DFT results

beta′-Mg9Si5
functional: DFT-r2SCAN
density: 2.20 g/cm³
energy above competing phases: 70 meV/atom
cohesive energy: 2.89 eV/atom

MgHgZn2S4 in I-42m
functional: DFT-r2SCAN
density: 4.62 g/cm³
energy above competing phases: 30 meV/atom
cohesive energy: 3.04 eV/atom

Fe2Si3 in P-3m1
functional: DFT-r2SCAN
density: 5.59 g/cm³
energy above competing phases: 107 meV/atom
cohesive energy: 4.84 eV/atom
states at Fermi level: 0.62 per eV per atom

TlSeS in C2
functional: r2SCAN+rVV10
density: 6.49 g/cm³
energy above competing phases: 37 meV/atom
cohesive energy: 2.90 eV/atom

Ti2VIn in P4/mmm
functional: DFT-PBEsol
density: 6.55 g/cm³
energy above competing phases: -6 meV/atom
states at Fermi level: 0.95 per eV per atom

Ba2CuF6 in Cmce
functional: r2SCAN+U+rVV10
density: 5.63 g/cm³
energy above competing phases: -21 meV/atom

TiIrGe in Ima2
functional: DFT-r2SCAN
density: 11.47 g/cm³
energy above competing phases: 7 meV/atom
cohesive energy: 6.00 eV/atom
states at Fermi level: 0.67 per eV per atom

LiSrGe2 in Pnma
functional: DFT-r2SCAN
density: 4.30 g/cm³
energy above competing phases: -47 meV/atom
cohesive energy: 3.39 eV/atom
states at Fermi level: 0.25 per eV per atom